First-principles data

Q: What does DFT-PBEsol give for MnCoTe₂ (space group Pmma, No. 51) ((001) biaxial strain, ε = -1%)?
A: The near-Fermi-level density of states (DOS, window half-width ≈ 0.2 eV) is 0.841 states/eV per atom, the spin polarization near E_F is -1.37 %, the largest local spin magnetic moment μ_spin is 2.496 μ_B, the strain energy E_s is 1.732 meV atom⁻¹ and the average in-plane normal stress (+ tensile, − compressive) is -1.520 GPa.